Simulation summary

With PET-OMat-S (machine-learned potential), we obtain for ordered MgZn<sub>0.5</sub>Cd<sub>0.5</sub>In in P-4m2 (remark: doubtful: the cell and its end members may not have kept one structure) an excess enthalpy over a mechanical mixture of F-43m MgZnIn and F-43m MgCdIn of 2.059 meV atom⁻¹.